Simulation summary

formula  case  functional  remark  result
bare Rh(111) surface  ordered monolayer of the thiol C10H5F17S (R-SH → RS* + ½ H2, R = 1H,1H,2H,2H-perfluorodecyl), 2.68 molecules per nm², 1 per cell  optB88-vdW on rev-vdW-DF2 geometries  this kind of calculation missed its lab check; such changes were mostly too negative; noisy by about 0.05 eV  overlayer-induced change in work function ΔW -0.19 eV
4H-SiC(0001) surface with 1 ML OH (one per outermost Si atom)  ordered monolayer of the silanetriol C10H7F17O3Si (O-H* + R-Si(OH)3 → O-Si(OH)2R* + H2O, R = 1H,1H,2H,2H-perfluorodecyl), 2.44 molecules per nm², 1 per cell  BEEF-vdW on rev-vdW-DF2 geometries  this kind of calculation missed its lab check; on the hexagonally stacked one of this polytype's two terraces; such changes were mostly too negative; the silanes aren't cross-linked; the uncoated slab has two close forms, which differ in work function  work function change upon coating (vacuum level shift, no band bending) 0.29 eV